Crystal, Case, Method, Remark, Result
bare W(110) surface, "band of the symmetric C-H stretch of CH2 bonded to C and Ru (2 modes per cell) at the reacting site after the step Ru(dmbd)(CO)3 → Ru(dmbd)(CO)2* + CO* (dmbd = 2,3-dimethylbutadiene), computational cell 1.1 nm² in area", rev-vdW-DF2, the product may have lower forms, mean length of the stretching bonds 1.093 Å
β-phase Si₃N₄ (0001) surface with areal densities of 6.0 NH₂/nm² and 6.0 NH/nm², "band of the N-H stretch of NH bonded to two Si (one mode per cell) at the reacting site after the step N-H* + HfI4 → N-HfI3* + HI, computational cell 1.5 nm² in area", r²SCAN+rVV10, the product may have lower forms, mean length of the stretching bonds 1.013 Å; Cartesian force constant between the bond's two atoms (along the bond) 41.1 eV/Å²
bare Mo(110) surface, "band of the C-H stretch of CH bonded to two C, Mo and Pt (mixed with the C-H stretch of CH bonded to two C and three Mo; one mode per cell) at the reacting site after the step Pt(MeCp)Me3 → Pt(MeCp)Me2* + Me*, computational cell 1.1 nm² in area", r²SCAN+rVV10, "other bonds also changed, which the equation doesn't show; the product may have lower forms", mean length of the stretching bonds 1.095 Å; Cartesian force constant between the bond's two atoms (along the bond) 30.0 eV/Å²; share of the named motion in the band 77 %
a-SiO₂ (4.1 OH/nm²), "band of the symmetric C-H stretch of CH3 bonded to C (one mode per cell) at the reacting site after the step O-H* + O-Si(nPr)Cl2* → (O)2Si(nPr)Cl* + HCl (earlier: Si(nPr)Cl3 binds at O-H and loses Cl as HCl), computational cell 1.5 nm² in area", rev-vdW-DF2, "one small patch, and a learned potential made the glass; the product may have lower forms", mean length of the stretching bonds 1.102 Å
a-InGaZnO₄ (6.9 OH/nm²), "band of the Ga-O stretch of OH bonded to Ga (the lower in wavenumber of 2 such; one mode per cell) at the reacting site before the step O-H* + Si(OEt)4 → O-Si(OEt)3* + EtOH, computational cell 1.2 nm² in area", r²SCAN+rVV10, "one small patch, and a learned potential made the glass", mean length of the stretching bonds 1.824 Å; Cartesian force constant between the bond's two atoms (along the bond) 16.5 eV/Å²
pristine AlN(101̄0), "band of the antisymmetric N-C stretch of CH3 bonded to N (one mode per cell) at the reacting site after the step SiMe3(NMe2) → SiMe3* + NMe2*, computational cell 0.9 nm² in area", r²SCAN+rVV10, the product may have lower forms, mean length of the stretching bonds 1.446 Å; Cartesian force constant between the bond's two atoms (along the bond) 20.6 eV/Å²
hydroxylated monoclinic HfO₂(1̄11) with terminal and bridging OH densities of 2.3 and 2.3 nm⁻² respectively, "band of the Hf-O stretch of OH bonded to Hf (3 modes per cell), computational cell 1.3 nm² in area", PBEsol, -, mean length of the stretching bonds 2.049 Å
"silicon (001) (clean, 2x1 reconstruction)", "band of the antisymmetric Ge-H stretch of GeH2 bonded to Ge (mixed with the antisymmetric Ge-H stretch of GeH2 bonded to two Ge; one mode per cell) at the reacting site after the step Ge2H6(g) → Ge2H5* + H* (at the two atoms of one dimer (bare Ge and bare Ge)), computational cell 2.4 nm² in area", PBEsol, the product may have lower forms, mean length of the stretching bonds 1.542 Å
"bare Ge(100), with buckled dimers (p(2×2))", "band of the antisymmetric C-H stretch of CH3 bonded to N (the lower in wavenumber of 2 such; 2 modes per cell) at the reacting site after the step Hf(NMe2)4 → Hf(NMe2)3* + NMe2*, 1.3 nm² cell", rev-vdW-DF2, the product may have lower forms, mean length of the stretching bonds 1.109 Å